First-principles data

gallium(III) antimonide in F4̄3m, Zn substituting for Ga at the Sb core of a 30° Shockley partial, Burgers vector 1/6⟨112⟩, line along ⟨110⟩, glide plane (111), core structure: glide set, with its core atoms paired along the line, one defect per 17.3 Å of line | r²SCAN | distance from Zn to its nearest atom (at the core, charge -1): 2.64 Å | Löwdin charge of Zn (at the core, charge -1): 1.15 e | distance of its best site from the core's centre (charge -1): 2.1 Å | excess Voronoi volume of its best site in the clean core (charge -1): 7.4 %